Computed values

AlBaF₅ (space group C2/c) / r²SCAN / formation energy from the elements: -4.02 eV/atom
Mn₃HfB₂ (space group P6/mmm) / r²SCAN / formation energy from the elements: -0.38 eV/atom
PbAuEr (space group F4̄3m) / r²SCAN / formation energy from the elements: -0.81 eV/atom
Cu₂Zr₂P₃ (space group C2/m) / r²SCAN / formation energy from the elements: -0.92 eV/atom